Calculated properties

Formula & Symmetry & Functional & DOS within ~0.2 eV of EF [states/eV per atom] \\
\hline
Pd3In4 & C2/m, No. 12 & r2SCAN meta-GGA & 0.364 \\